DFT results

When VPuCsCl6 in P312, #149 is calculated with r2SCAN+U+rVV10, the ΔEf is -2.10 eV per atom.

We ran r2SCAN+rVV10 on K2SrMgBr6 in P21/c and found that its ΔEf is -2.02 eV per atom.